| Formula | Case | Theory | Remark | Result |
|---|---|---|---|---|
| amorphous LaAlO3 | one Ne atom, at one cell's lowest site, centred 2.5 Å from the nearest atom of the undisturbed glass, closest contact Ne to O 2.64 Å, at rest | r2SCAN+rVV10 | a learned potential made the glass; a structure isn't fully relaxed; a lower site may be missing | highest harmonic normal-mode frequency of the gas species with the glass network fixed 250 cm⁻¹; 2nd highest harmonic frequency from the guest-only partial Hessian 150 cm⁻¹; 3rd highest harmonic vibrational wavenumber of the guest in the rigid glass 130 cm⁻¹ |
| MgAl2O4 (amorphous) | one H2O molecule, static geometry at the minimum-energy site of one simulation cell, centre 2.03 Å from the closest atom of the guest-free glass, closest contact H···O = 1.47 Å | r2SCAN+rVV10 | a learned potential made the glass; bonds of the glass change; for the intact gas, which may also react with the glass | highest harmonic normal-mode frequency of the gas species with the glass network fixed 3000 cm⁻¹; 2nd highest harmonic frequency from the guest-only partial Hessian 2780 cm⁻¹; 3rd highest harmonic vibrational wavenumber of the guest in the rigid glass 1650 cm⁻¹; 4th highest harmonic eigenfrequency of the guest with the glass immobilised 1180 cm⁻¹; 5th highest harmonic eigenfrequency of the guest with the glass immobilised 1050 cm⁻¹; 6th highest harmonic eigenfrequency of the guest with the glass immobilised 760 cm⁻¹ |